First-principles data

[HSE06] NbMg2N3 (C2/c): calculated VBM–CBM gap = 1.96 eV
[r²SCAN] Au4Ca5(001) (P21/c): work function Φ = 2.81 eV
[r2SCAN, against HSE06's band edges] Zn2Ge3O8 (P4332), Ga on Ge's site: ionisation energy of the defect's deepest level with respect to the closer band edge = 1.48 eV, dopant acceptor ionisation energy from the valence-band edge = 1.48 eV
[HSE06] Be8ZrSi7As4P12 (P1): formation energy per atom = -0.40 eV atom⁻¹
[r²SCAN] Al4SiC4 (P63cm): volumetric mass density = 3.04 g/cm^3, ΔE vs. competing phases = 24 meV atom⁻¹, atomization energy per atom = 5.71 eV atom⁻¹; vs measured: Al4SiC4 (hexagonal, P63mc): density 3.03 g/cm³
[r²SCAN] TiTa2C2 (C2/c), interstitial B: B–host binding energy for a single guest atom = 1.62 eV, excess volume of the cell with one added B atom over the pristine cell = 4.3 Å³, change in total magnetization of the cell upon insertion of one B atom = 0.00 μB
[r²SCAN] Ta5Nb2W5 (C2/m): average volume per atom = 16.9 A^3/atom
[HSE06] Cr12SrBa17S36 (C2) (remark: the magnetic order is undecided): magnetic moment per atom = 0.00 μB/atom
[r2SCAN+rVV10] BiZr (Fm-3m): magnetic moment per atom = 0.00 μB/atom
[r²SCAN] TiMo3As4 (Pm), (10-1) surface: r2SCAN E_ads(H2O, molecular) = -1.13 eV
[r²SCAN] LaAu3Sn2 (Immm): average volume per atom = 23.5 A^3/atom
[G0W0 from r2SCAN (with r2SCAN's spin-orbit coupling added)] InSbS4 (P2/m): calculated lowest direct G₀W₀ quasiparticle gap including SOC = 1.59 eV, lowest direct bandgap relative to the fundamental bandgap (one-shot GW with spin-orbit interaction) = 0.35 eV
[r2SCAN+rVV10] PbPo (Fm-3m), (100) surface, atoms: as cut, against: InP: IE (semilocal DFT) = 4.61 eV, E_vac − E_CBM (semilocal DFT) = 4.03 eV
[PBEsol] Pd7B3(10-12) (P63mc): surface energy per unit area = 1.83 J/m^2
[r²SCAN] Pd8Te (I4/mmm): average volume per atom = 15.6 A^3/atom
[r²SCAN] Sr2TeS (R-3m): shear modulus = 28 GPa, modulus of elasticity in tension = 68 GPa
[r2SCAN+rVV10] C4H2O3 (P212121): shear modulus = 3 GPa, modulus of elasticity in tension = 9 GPa
[r²SCAN] Ti3Hf2C4 (C2/m): formation energy per atom = -0.97 eV atom⁻¹
[r²SCAN] InZn2AgS4 (I-42m): lowest antisite pair formation energy = 0.24 eV
[r²SCAN] Pt8Ba3K(10-14) (R3m): surface energy per unit area = 1.02 J/m^2
[r²SCAN] Mg3NaKO4 (P-1): shear modulus = 40 GPa, modulus of elasticity in tension = 103 GPa
[r²SCAN] ScHf3N4 (Cmmm), (021) surface: work function Φ = 1.94 eV
[r²SCAN] In4Ir2Y5 (Pbam): volumetric mass density = 8.05 g/cm^3, ΔE vs. competing phases = -5 meV atom⁻¹, atomization energy per atom = 4.82 eV atom⁻¹, total DOS at the Fermi energy = 0.53 per eV per atom
[r2SCAN+rVV10] Bi2Ca4O (I4/mmm): calculated VBM–CBM gap = 1.15 eV